First-principles data

* SiC (P6₃mc, no. 186), As substituting for Si at the 90° Si-core basal Shockley partial, 4H polytype, Burgers vector 1/3⟨1-100⟩, line along ⟨11-20⟩, glide plane (0001), core structure: glide set, with the double-period reconstruction, one defect per 12.3 Å of line: HSE06 on r2SCAN geometries (remark: the same calculation in r2SCAN missed its lab check in Si) binding energy to the dislocation (positive = attractive) at a Fermi level 0.6 eV above the VBM 0.89 eV, binding energy to the dislocation (positive = attractive) at a Fermi level 2.91 eV above the VBM 1.10 eV